Calculated properties

O vacancy capturing one H in amorphous Ga-Zn-O (Ga:Zn = 1:5) | HSE (remark: a learned potential made the glass; not checked against measurements) | standard deviation over sites of the lowest single-hop barrier (charge +1, H moves among the metals) 0.55 eV
clean wurtzite ZnO(10-10), F atom (in F4W; bonded to W, and to Zn of the surface) of the adsorbed product of the step WF5* → WF4* + F* (earlier: WF6 dissociates at its bond to F), surface coverage 0.75 nm⁻² | r2SCAN ΔSCF on r2SCAN+rVV10 geometries (remark: not checked against measurements; the product may have lower forms) | initial-state part of the F 1s shift (relative to F bonded to W in gaseous WF6) -1.92 eV
the aqueous cleavage of the Si-N bond of Si(OH)3-NHSi(OH)3 (a cluster model of silicon nitride) by H3PO4 with H3O⁺, 3 further explicit waters, etchant at 1 mol/L, its parts already together, associative path | ωB97M-V/C-PCM//B3LYP-D4 (remark: this method missed its lab check) | Gibbs energy of the reactant complex relative to the separated reactants (25 °C) 17.0 kJ/mol | Gibbs energy of the first transition state relative to the separated reactants (Si-O forms, 25 °C) 54.3 kJ/mol | Gibbs energy of the intermediate relative to the separated reactants (adduct, 25 °C) -0.6 kJ/mol | Gibbs energy of the second transition state relative to the separated reactants (Si-N breaks, 25 °C) 15.6 kJ/mol | Gibbs energy of the product complex relative to the separated reactants (25 °C) -56.5 kJ/mol
interstitial Bi in amorphous Pd80Si20, seeded in the largest open-volume sites and relaxed, site-averaged | PBEsol on r2SCAN geometries (remark: the same calculation in r2SCAN missed its lab check; a learned potential made the glass; single hops understate the barrier to diffusion) | barrier of the easiest single hop 0.89 eV